According to r2SCAN, RhInSr2O6 (space group P21/c, monoclinic) has an average partial charge on strontium by Bader partitioning of 1.63 e, an average partial charge on indium by Bader partitioning of 1.98 e, an average partial charge on rhodium by Bader partitioning of 1.85 e and an average partial charge on oxygen by Bader partitioning of -1.18 e.
According to r2SCAN, LaAuGe (space group P63mc) has an average partial charge on lanthanum by Bader partitioning of 1.65 e, an average partial charge on gold by Bader partitioning of -1.06 e and an average partial charge on germanium by Bader partitioning of -0.59 e.
According to r2SCAN, Al8Cu2Co3 (space group Cmmm, orthorhombic) has an average partial charge on cobalt by Bader partitioning of -2.89 e, an average partial charge on copper by Bader partitioning of -2.46 e and an average partial charge on aluminum by Bader partitioning of 1.70 e.
According to r2SCAN, AlPd12Sb3 (space group P4/mmm, tetragonal) has an average partial charge on palladium by Bader partitioning of -0.30 e, an average partial charge on aluminum by Bader partitioning of 1.65 e and an average partial charge on antimony by Bader partitioning of 0.64 e.